Computed values

We ran r2SCAN meta-GGA on Heusler Co2MnGa (Fm-3m, no. 225) (+3.6% biaxial strain parallel to (001)) and found that its magnetization M is 1.10 μ_B/atom. In experiments on unstrained Co2MnGa (Fm-3m), the saturation moment per atom is 1.02 μB.

When tetragonal Ta6ZrRu (I4/mmm, no. 139) is calculated with PET-MAD-S 1.6 (machine-learned potential) (remark: without LO-TO splitting), the highest phonon wavenumber at q = 0 (without LO–TO splitting) is 198 1/cm.

We ran MS2 on cubic SrP6 (Pm-3m, no. 221) and found that its density of states N(E) averaged over approximately EF ± 0.2 eV is 0.366 states/eV per atom.

We ran DFT (PBEsol) on tetragonal germanium diselenide (I-42d, no. 122) (+2.4% biaxial strain parallel to (001)) and found that its direction-averaged hole mass mh (harmonic mean) is 0.410 mₑ, its E(ε) − E(0) is 0.516 meV/atom and its average in-plane stress (tensile positive) is 0.239 GPa.